{"compound": "hexafluorobutadiene adsorbed on a free monolayer of MoS2, with one top S in 16 missing", "system": "molecularly adsorbed at 0.72 per nm²", "method": "r2SCAN+rVV10", "shortest nonbonded C···S distance between adsorbate C and surface S [angstrom]": 3.36}